Simulation summary

Compound & Space group & Theory & Remark & Excess enthalpy over a mechanical mixture of Fm-3m AgCl and Fm-3m KCl [meV atom⁻¹] \\
\hline
K3AgCl4 & Pm-3m & PET-OMAD-S (machine-learned potential) & doubtful: the cell and its end members may not have kept one structure & 61.71 \\